- orthorhombic Pd3CrO6 (Cmmm, no. 65): r2SCAN enthalpy of formation -0.90 eV per atom
- tetragonal Y2IrPd3Ge4 (P4mm, no. 99): r2SCAN L* 74, a* coordinate in CIELAB color space 8, b* value 13, chroma C* 15